| Compound | Symmetry | System | Theory | Remark | Result |
|---|---|---|---|---|---|
| metal-insulator-metal stack (amorphous Ta2O5, TiN(001) electrodes, O excess of 5.2 atoms/nm²) | - | Ti atom (bonded to 1 O at 1.81 Å and 5 N at 2.04 to 2.23 Å; bonded to the added O; in the electrode's outer plane) at interstitial O (1.8 Å into the amorphous Ta2O5 from the electrode's outer plane) in a stack | PBEsol ΔSCF on r2SCAN geometries | atoms' shifts narrowly missed their lab check; one small model of the interface; includes a wider rearrangement of the stack; atoms move off their sites | Ti 2p core-level shift relative to the same atom in the defect-free structure 0.44 eV; initial-state Ti 2p binding energy shift relative to the same atom in the defect-free structure 0.14 eV; final-state contribution to the Ti 2p core-level shift relative to the same atom without the defect 0.30 eV |
| antipolar orthorhombic (Pbca) ZrO2 with Sc on 3.12% of the cation sites and Cl on 1.56% of the anion sites | - | stress-free, one quasi-random Zr31ScO63Cl cell | r2SCAN+rVV10 | - | crystal volume per cation-sublattice site 33.88 Å^3 |
| F dopant at the O site of amorphous In-Zn-O with cation ratio In:Zn = 1:3 | - | at the oxygen site bound to zinc at 1.99 and 2.02 Å and to indium at 2.13 and 2.30 Å prior to defect formation | HISS | a learned potential made the glass; not checked against measurements; one site in one model; one of its charges may have a lower form; includes a lasting rearrangement of the glass | (+1/-1) thermodynamic transition level below the conduction band edge -0.92 eV |
| Ta2AlC | P63/mmc | Ca migration by the vacancy mechanism, starting from Ca on Al's site and a vacancy of Al, whose lowest pair has Ca moved to Ta's site | optB86b-vdW on r2SCAN geometries | not checked against measurements; an upper bound; activation energies built on it missed their lab check | in-plane migration barrier, (001) plane 0.85 eV; highest saddle-point energy for solute jumps, relative to the most stable solute–vacancy pair 0.62 eV |
| vacuum-separated HfO2 (001) slab containing 6 cation planes and constructed from the tetragonal structure (space group P42/nmc) | - | 2 adsorbed H2O per face per 25 Å² surface unit cell, indices based on a 3.6 × 3.6 × 5.2 Å unit cell | HSE06 on r2SCAN+rVV10 geometries | not checked against measurements; the film left that phase as it relaxed, and what it became depends on the search; sensitive to the arrangement of H; the k-mesh can miss a band edge | average ionization potential of the two surfaces 7.25 eV; average electron affinity (EA) of the top and bottom surfaces 1.35 eV |
| a-InGaZnO (In:Ga:Zn = 2:3:1) | - | Ga atom (bonded to 4 O at 1.80 to 2.02 Å), pristine, quenched model 6 | HSE06 on r2SCAN geometries | such values missed their lab check; a learned potential made the glass | quadrupole interaction constant C_Q of the ⁷¹Ga nucleus 35.9 MHz |
| OH-terminated amorphous InGaZnO4 (6.9 OH nm⁻²) | - | C atom (in C12H29N3Ta; bonded to 3 H and C; one of 7 alike) of the adsorbed product of the step O-H* + Ta(NtBu)(NEt2)3 → O-Ta(NtBu)(NEt2)2* + HNEt2, surface coverage 0.86 nm⁻² | PBEsol ΔSCF on r2SCAN+rVV10 geometries | its lab check passed, but had no case like this; one small patch, and a learned potential made the glass; the surface is metastable, as it has a lower form; the product may have lower forms | C 1s binding energy (referenced to the vacuum level of the adsorbate-free surface, calibrated to one measured line) 289.23 eV |
| amorphous In-Ga oxide (In:Ga = 1:5) | - | In atom (bonded to 6 O; to 5 O without the defect; 2.57 Å from the defect) at interstitial H (charge +1; as a hydroxyl; nearest metals Ga at 2.5 Å, In at 2.6 Å, Ga at 2.6 Å, In at 2.6 Å and Ga at 2.7 Å) | DFT (r2SCAN) | such values missed their lab check, which had only other elements; a learned potential made the glass | ¹¹⁵In quadrupolar coupling constant C_Q 212 MHz; electric field gradient asymmetry parameter 0.36 |